First-principles data

When LaAl2N3 (space group P-3m1) is calculated with GGA-PBEsol, the formation energy is -0.97 eV per atom.
In the lab, GaSb (F-43m) shows a formation enthalpy of -43.9 kJ/mol (zincblende, 300 K). When zinc-blende GaSb (space group F-43m, No. 216) is calculated with GGA-PBE, the formation energy is -0.16 eV per atom.
We ran r²SCAN on O4 Ta1 V1 (space group Cmc2$_{1}$, No. 36) (remark: doubtful: it includes the strain energy of another functional's geometry) and found that its formation energy is -2.78 eV per atom.
We ran GGA-PBE on ordered Si$_{2.5}$Ge$_{0.5}$Sb$_{4}$ (space group Cc, No. 9) and found that its formation energy is 0.28 eV per atom.